First-principles data

- calcium peroxide (CaO2) [No. 139]: an estimate of Eu²⁺'s light (r2SCAN+U ΔSCF and a learned potential's force constants, scaled to measurement) predicted 5d → 4f emission energy Eem of Eu²⁺ 1.58 eV
- Pd5Si [C2/m]: DFT (PBEsol) theoretical density 10.91 g/cm3, energy relative to competing phases 5 meV atom⁻¹, DOS at the Fermi level 0.53 per eV per atom; vs observed: Pd5Si (monoclinic, P21): density = 10.76 g/cm³ (calculated from X-ray cell)
- Ti9C2N4 [No. 165]: DFT (PBEsol) volume per atom 11.2 Å³ per atom
- La7Cu16ZrO32 [No. 1]: r2SCANh volume per atom 11.7 Å³ per atom
- Ag2InGaTe4 [No. 82], (100) slab: DFT (r2SCAN) (remark: perhaps lowered by a distortion) surface energy per unit area 0.50 J/m²
- Hf3ZrC4 [No. 221]: DFT (PBEsol) magnetic moment 0.00 μB per atom
- LiCu7 [Fm-3m]: DFT (r2SCAN) shear modulus of elasticity 48 GPa, E 130 GPa
- TiNbB2 [Amm2]: DFT (r2SCAN) ΔHf -0.88 eV/atom
- ZrGe2O6 [No. 162]: G₀W₀@r2SCAN offset of the lowest direct bandgap above the fundamental bandgap in one-shot GW before excitonic corrections 0.21 eV
- indium antimonate (InSbO4) [No. 13], spin polarisation off: DFT (r2SCAN) theoretical density 6.89 g/cm3, cohesive energy Ec 4.43 eV/atom; vs observed: InSbO4 (monoclinic): density = 6.89 g/cm³
- Nb2PdAl3 [No. 194], (0001) slab, slab: large: RPBE energy of sulfur adsorption with the revised Perdew–Burke–Ernzerhof (RPBE) functional -2.75 eV
- ZrMoGe [Pnma], (210) surface: DFT (r2SCAN) work function Φ 4.31 eV
- Zr3NbC4 [No. 166]: r2SCAN, Reuss's bound at 300 K bulk modulus in the Reuss approximation at T = 300 K from the r2SCAN meta-GGA 242.2 GPa
- Sr6NbO8 [No. 225]: hybrid DFT (HSE06) computed minimum direct band gap 1.41 eV, theoretical density 4.83 g/cm3, energy relative to competing phases 51 meV atom⁻¹
- Y3AgN [No. 74]: DFT (r2SCAN) volume per atom 21.7 Å³ per atom
- Ni5(PO4)4 [No. 2]: DFT (r2SCAN) shear modulus of elasticity 59 GPa, E 145 GPa
- defect chalcopyrite CdAl2Te4, (100) slab: r2SCAN+rVV10 ionization potential (IP) 5.61 eV
- Sr2PH [No. 14]: hybrid DFT (HSE06) computed minimum direct band gap 2.43 eV, computed electronic band gap Eg with SOC included 2.30 eV
- HoY3Fe4Ge8O28 [No. 1], interstitial Mg: r2SCAN+U (remark: with one Fe atom pushed out of its site) voltage for inserting one magnesium atom 1.17 V, relaxation volume of one Mg interstitial 24.8 Å³
- FeGaAl [Pmmm]: DFT (r2SCAN) theoretical density 5.46 g/cm3, energy relative to competing phases 12 meV atom⁻¹, cohesive energy Ec 3.87 eV/atom, DOS at the Fermi level 0.09 per eV per atom
- YAlTeO6 [No. 163]: G0W0 with the Bethe-Salpeter equation (from r2SCAN) (remark: estimated for the indirect exciton, with the direct one at 5.57 eV) computed optical bandgap at the G0W0/BSE level 5.46 eV
- YScAl [No. 63], (031) slab: r2SCAN+rVV10 surface energy per unit area 1.50 J/m²
- Rb2In2B2P4O16(OH)2 [No. 2]: DFT (r2SCAN) ε_STH − ε_VBM 2.48 eV, self-trapped hole (STH) binding energy 1.019 eV
- Ba7MnTa16O48 [P-31m]: r2SCANh computed bandgap 5.24 eV
- Y3GaO6 [No. 36], neutral vacancy on the O sublattice, oxygen-rich environment: hybrid DFT (HSE06) E_f 4.85 eV
- Ti3GeO8 [No. 65]: hybrid DFT (HSE06) computed minimum direct band gap 3.15 eV
- Zn15PtO16 [No. 8], spin polarisation off: r2SCANh theoretical density 6.27 g/cm3
- PtVO4 [I41md]: r2SCAN+U shear modulus of elasticity 107 GPa, E 283 GPa
- Ca2Rh3Sn5 [No. 36]: DFT (r2SCAN) magnetic moment 0.00 μB per atom
- W3Si4 [No. 139]: DFT (LDA) shear modulus of elasticity 191 GPa, E 459 GPa
- double perovskite Ba2YSbO6: r2SCAN, without spin-orbit coupling, over all directions electron effective mass 0.44 m_0
- Ca2Ge3O8 [No. 12], (31-1) slab: HSE06, as a correction to r2SCAN ionisation potential at the HSE06 level 7.94 eV, HSE06 electron affinity 2.88 eV